Calculated properties

Q: What does r²SCAN give for monoclinic V₃Zr₂Si₄ (No. 14)?
A: The calculated density is 5.55 g/cc, the formation energy with respect to competing phases is -60 meV per atom, the E_coh per atom is 5.72 eV/atom and the density of states at the Fermi level is 0.47 per eV per atom.

Q: What does r²SCAN give for the (10-10) surface of Sc2Pd3Ag3 (P63/mmc)?
A: The specific surface energy is 1.2 J/m².

Task: estimate the HSE06+D3 result for BiGa3(NO2)4(NO3)16 (I-4).
Answer: computed energy band gap 3.8 eV

Q: What does r2SCAN0 give for orthorhombic Mg₇Ca₂₄LiO₃₂ (No. 69)?
A: The calculated density is 3.40 g/cc and the formation energy with respect to competing phases is 120 meV per atom.